Computed values

Cu at the Σ9 (114)[1-10] symmetric tilt grain boundary in bcc W, most stable interstitial site, one solute atom per 0.85 nm² | DFT (r2SCAN) (remark: this method missed its lab check) | impurity segregation energy with respect to the substitutional position in bulk W (negative = attractive) -0.96 eV